Calculated properties

When Zn₄S₂TeSe [P4̄m2] is calculated with PBEsol, the conduction-band effective mass is 0.12 m_0.
When Pb₃ZrTi₂O₉ [Pmm2] (biaxially strained by +3% in the (010) plane) is calculated with vdW-DF-C09 (remark: doubtful), the conduction-band effective mass is 1.01 m_0.